Calculated properties

LaNiCuSi2 in P4/nmm by DFT (LDA) => density of states within about 0.2 eV of the Fermi level 0.383 states/eV per atom
Hg2Zn3Se5 in Cm by optB88-vdW+U => calculated gap between filled and empty levels 0.000 eV
Sn4GeSe5 in I4, (110) surface, 13.1 Å film by HISS => electron affinity 3.58 eV
BaMoF6, slab model of the (11-20) surface, ≈11-Å-thick layer, indices in the ordered crystal's lattice basis by DFT-PBEsol => lattice constant a 4.958 Å, lattice constant b 6.500 Å, mean distance to the nearest neighbour 2.043 Å, height between the outermost atoms 10.19 Å
Co7ReFe8 in Fd-3m, large pair separation by DFT-PBEsol => density of states within about 0.4 eV of the Fermi level 1.093 states/eV per atom, spin polarisation near the Fermi level -40.76 %, net spin moment of the cell 64.73 μB, largest spin moment on one atom 2.769 μB
V4Cr5 in I4/mmm, (110) surface, 12.2 Å film by DFT-HSE06 => work function 4.94 eV
SrPbSe2 in R-3m by DFT-PBEsol => elastic Debye temperature 223.1 K
Sn2ZrF8 in C2/m by r2SCAN+rVV10 (remark: doubtful: it includes the strain energy of another functional's geometry) => formation energy -3.14 eV per atom
Sn3Si2 in Cm, germanium incorporated on the silicon sublattice (next to 1 Si and 3 Sn), on 1 of 12 sublattice sites by DFT-r2SCAN => substitution energy -0.18 eV
Nb8Fe in Fmmm, (0 1 0)-oriented surface, 4.8 Å thick by HISS => work function 3.83 eV
Na4GaI5 in C2/m by PET-OMat-S (machine-learned potential) (remark: without LO-TO splitting) => highest zone-center phonon 139 cm⁻¹
ScBi2AlO6 in P21/c by DFT-r2SCAN (remark: without LO-TO splitting) => highest zone-center phonon 671 cm⁻¹
Ba3ScSn2O9 in P-3m1, germanium incorporated on the tin sublattice, on 1 of 6 sublattice sites by DFT-HSE06 => density of states within about 0.4 eV of the Fermi level 0.494 states/eV per atom
Hf2Pt3Pd in P4mm by PET-MAD-S 1.6 (machine-learned potential) => formation energy -1.06 eV per atom
GdTaO4 in P2/c, carbon incorporated on the oxygen sublattice (3-fold site), C doping level: 6.25% by PBE0-1/3 => calculated gap between filled and empty levels 3.961 eV, net spin moment of the cell 30 μB, largest spin moment on one atom 6.974 μB
CrAl7 in Fm-3m, neutral N interstitial, 32-atom cell by PBEsol+DMFT => largest lasting moment of a d shell in the paramagnet 3.244 μB, largest instantaneous moment of a d shell 3.529 μB